Calculated properties

Task: estimate the DFT (LDA) result for the lead titanium oxide PbTiO$_{3}$ in #99 (remark: doubtful).
Answer: static dielectric constant 147.1
In experiments on PbTiO3 (P4mm), the static permittivity is 200 (perovskite, approximate value).

Task: estimate the DFT-PBEsol result for HfO2 in P42/nmc (-2.4% biaxial strain in the (001) plane).
Answer: static dielectric constant 35.3
Measurements on unstrained HfO2 (phase not stated) find a static permittivity of 25 (298 K).

Q: What does DFT-PBEsol give for LaH2F in P6/mmm (-3% uniaxial strain along [11-20])?
A: The static dielectric constant is 15.2.

Task: estimate the DFT-PBEsol result for cubic Na$_{2}$MoO$_{4}$ (-0.5% axial strain in the [001] direction).
Answer: static dielectric constant 6.4
As measured, unstrained Na2MoO4 (α, Fd-3m) has a static permittivity of 4.1 (ceramic, at 13.394 GHz, sintered at 660 °C).

Task: estimate the DFT-PBEsol result for stibiocolumbite (SbNbO$_{4}$).
Answer: static dielectric constant 66.8

Task: estimate the DFT-PBEsol result for the potassium sodium fluoride KNaF$_{2}$ in #166 (shear strain of +4.5% between the [11$\bar{2}$0] and [0001] directions).
Answer: static dielectric constant 6.2

Task: estimate the DFT-PBEsol result for otavite (CdCO3) in R-3c.
Answer: static dielectric constant 10.1

Task: estimate the DFT-PBEsol result for Hf2ZrGeO8 in P2/m.
Answer: static dielectric constant 25.1